Calculated properties

Compound; Symmetry; System; measured; Functional; Computed bandgap [eV]
Ga₆P₅As; P-4m2; -; -; HSE06; 2.2
Cd6SnO8; Fm-3m; -; -; rSCAN; 0.5
PdMn₃B₂; Fmm2; -; -; optB86b-vdW; 0.0
cubic CaHfF₆; -; -; -; M06-SX; 10.3
Ir₂In₃; P-3m1; -; -; MS-PBEl; 0.0
Li₄OBr₂; I4/mmm; -; -; HSE06; 6.1
YTiHfIr2; I-4m2; -; -; LDA; 0.0
MgHfPtZn; F-43m; (001) biaxial strain, ε = -0.75%; -; HSE06; 0.0
CsRb₃TlBr₅; P1; -; -; HSE12s; 4.7
Na₂ZnSnSeTe₃; Cm; -; -; HISS; 1.3
Ba2ZnO2Cl2; C2/m; -; -; r²SCAN; 4.5
τ-MnAl; P4/mmm; -; -; HSE06; 0.0
ordered AgIn₀.₅Al₀.₅SSe; C2; -; -; r2SCANh; 2.0
LiRhS₂; P-3m1; -; -; PBEsol+DMFT; 1.1
zinc-blende CdS; F-43m; under uniaxial strain of +1.5% in the [111] direction, other dimensions fixed; unstrained CdS (sphalerite, F-43m): band gap 2.42 eV (298 K); DD-r2SCANH; 2.4
Mg3Cd3Pt4Au2; I4/mmm; -; -; r²SCAN; 0.0